First-principles data

When a Ga atom (neighbours O at 1.79, 1.84, 1.85 and 1.90 Å; nearest metal Ga at 3.08 Å; 2.46 Å from the defect) at interstitial H (charge +1; as a hydroxyl; nearest metals Ga at 2.4 Å, Ga at 2.5 Å, Zn at 2.8 Å, Zn at 2.8 Å and Ga at 3.0 Å) in Ga-Zn-O in the amorphous phase (Ga:Zn at. ratio 1:1) is calculated with HSE06 on r2SCAN geometries (remark: such values missed their lab check; a learned potential made the glass; the sign means little, as η is near 1), the C_Q (e²qQ/h) of ⁷¹Ga is -16.9 MHz and the η (EFG) is 0.92. When a Ga atom (bonded to 4 O at 1.81 to 1.87 Å) in Ga-Zn-O in the amorphous phase (Ga:Zn at. ratio 5:1) (quenched structure 8, no defects) is calculated with r2SCAN (remark: such values missed their lab check; a learned potential made the glass), the C_Q (e²qQ/h) of ⁷¹Ga is 12.1 MHz and the η (EFG) is 0.71. We ran HSE06 on r2SCAN geometries on a Ga atom (bonded to 4 O at 1.82 to 1.84 Å) in In-Ga-O in the amorphous phase (In:Ga at. ratio 1:2) (quenched structure 8, no defects) (remark: such values missed their lab check; a learned potential made the glass) and found that its C_Q (e²qQ/h) of ⁷¹Ga is -9.2 MHz. We ran HSE06 on r2SCAN geometries on a Ga atom (bonded to 5 O; 3.73 Å from the defect) at an O vacancy holding one H (charge -1; as H on metal; the missing O was bonded to 2 In, 1 Ga and 1 Zn; nearest metals In at 1.7 Å, Zn at 2.2 Å, Ga at 2.3 Å, In at 3.1 Å and Ga at 3.4 Å) in amorphous In-Ga-Zn oxide (In:Ga:Zn = 2:3:1) (remark: such values missed their lab check; a learned potential made the glass; it may ionize in a larger cell; metals trap two of the electrons, and in HSE06 such forms are almost never as stable as charge +1) and found that its C_Q (e²qQ/h) of ⁷¹Ga is 13.3 MHz. We ran r2SCAN on a Ga atom (bonded to 4 O; 3.90 Å from the defect) at interstitial H (charge -1; as a hydroxyl; nearest metals Ga at 2.6 Å, Ga at 2.6 Å, Ga at 2.7 Å, Ga at 2.8 Å and Ga at 3.0 Å) in In-Ga-O in the amorphous phase (In:Ga at. ratio 1:5) (remark: such values missed their lab check; a learned potential made the glass; metals trap two of the electrons, and in HSE06 such forms are almost never as stable as charge +1; includes a lasting rearrangement of the glass; the sign means little, as η is near 1) and found that its C_Q (e²qQ/h) of ⁷¹Ga is 19.2 MHz and its η (EFG) is 0.90. When a Ga atom (bonded to 5 O; 2.62 Å from the defect) at interstitial H (charge +1; as a hydroxyl; nearest metals Ga at 2.4 Å, Ga at 2.4 Å, Ga at 2.6 Å, Ga at 2.7 Å and Ga at 3.4 Å) in amorphous Ga2O3 is calculated with HSE06 on r2SCAN geometries (remark: such values missed their lab check; a learned potential made the glass), the C_Q (e²qQ/h) of ⁷¹Ga is -24.2 MHz. When a Ga atom (bonded to 4 O; 3.49 Å from the defect) at an O vacancy holding one H (charge -1; as H on metal; the missing O was bonded to 2 Ga and 1 Zn; nearest metals Ga at 1.5 Å, Ga at 1.7 Å, Zn at 2.3 Å, Ga at 3.2 Å and Ga at 3.3 Å) in amorphous indium gallium zinc oxide with an atomic ratio of In:Ga:Zn = 1:3:2 is calculated with LAK on r2SCAN geometries (remark: such values missed their lab check; a learned potential made the glass; metals trap two of the electrons, and in HSE06 such forms are almost never as stable as charge +1), the C_Q (e²qQ/h) of ⁷¹Ga is -15.9 MHz. We ran r2SCAN on a Ga atom (bonded to 4 O; 2.78 Å from the defect) at an O vacancy with one H 2.5 Å away (charge -1; as H on metal; the missing O was bonded to 2 In and 2 Zn; the metals nearest to the vacant site are In at 1.7 Å, Zn at 1.8 Å, In at 2.1 Å, Zn at 2.3 Å and Ga at 3.4 Å) in low-density non-crystalline InGaZnO4 (mass density 5.24 g/cm³) (remark: such values missed their lab check; a learned potential made the glass; it may ionize in a larger cell; metals trap two of the electrons, and in HSE06 such forms are almost never as stable as charge +1) and found that its C_Q (e²qQ/h) of ⁷¹Ga is 25.5 MHz and its η (EFG) is 0.86. When a Ga atom (bonded to 5 O at 1.82 to 2.32 Å) in In-Ga-O in the amorphous phase (In:Ga at. ratio 1:1) (quenched structure 8, no defects) is calculated with r2SCAN (remark: such values missed their lab check; a learned potential made the glass), the C_Q (e²qQ/h) of ⁷¹Ga is 20.1 MHz and the η (EFG) is 0.75. When a Ga atom (bonded to 4 O; 3.24 Å from the defect) at interstitial H (charge -1; as a hydroxyl; nearest metals Ga at 2.5 Å, Ga at 2.5 Å, Ga at 2.7 Å, Ga at 2.9 Å and Zn at 2.9 Å) in amorphous indium gallium zinc oxide with an atomic ratio of In:Ga:Zn = 1:4:1 is calculated with HSE06 on r2SCAN geometries (remark: such values missed their lab check; a learned potential made the glass; metals trap two of the electrons, and in HSE06 such forms are almost never as stable as charge +1; includes a lasting rearrangement of the glass), the C_Q (e²qQ/h) of ⁷¹Ga is 20.5 MHz. When a Ga atom (bonded to 4 O; 2.72 Å from the defect) at interstitial H (charge -1; as a hydroxyl; nearest metals Zn at 2.5 Å, Zn at 2.6 Å, Zn at 2.6 Å, Ga at 2.7 Å and In at 2.7 Å) in amorphous indium gallium zinc oxide with an atomic ratio of In:Ga:Zn = 2:1:3 is calculated with LAK on r2SCAN geometries (remark: such values missed their lab check; a learned potential made the glass; it may ionize in a larger cell; metals trap two of the electrons, and in HSE06 such forms are almost never as stable as charge +1), the C_Q (e²qQ/h) of ⁷¹Ga is 15.2 MHz. When a Ga atom (bonded to 4 O; 3.22 Å from the defect) at an O vacancy (charge +2; the missing O was bonded to 2 Ga and 1 Zn; nearest metals Zn at 1.9 Å, Ga at 2.5 Å, Ga at 2.8 Å, Ga at 2.8 Å and Ga at 3.2 Å) in amorphous Ga-Zn oxide (Ga:Zn = 2:1) is calculated with LAK on r2SCAN geometries (remark: such values missed their lab check; a learned potential made the glass), the C_Q (e²qQ/h) of ⁷¹Ga is 14.8 MHz. When a Ga atom (bonded to 5 O at 1.90 to 2.00 Å) in amorphous indium gallium zinc oxide with an atomic ratio of In:Ga:Zn = 3:2:1 (quenched structure 3, no defects) is calculated with HSE06 on r2SCAN geometries (remark: such values missed their lab check; a learned potential made the glass), the C_Q (e²qQ/h) of ⁷¹Ga is 20.4 MHz. When a Ga atom (bonded to 5 O; to 6 O without the defect; 2.36 Å from the defect) at an O vacancy holding two H (charge +2; as one H on metal and a hydroxyl; the missing O was bonded to 2 Ga and 1 Zn; nearest metals Ga at 1.7 Å, Zn at 2.1 Å, Ga at 2.9 Å, Ga at 3.1 Å and Zn at 3.3 Å) in amorphous In-Ga-Zn oxide (In:Ga:Zn = 1:2:1) is calculated with r2SCAN (remark: such values missed their lab check; a learned potential made the glass; includes a lasting rearrangement of the glass), the C_Q (e²qQ/h) of ⁷¹Ga is 8.3 MHz and the η (EFG) is 0.43.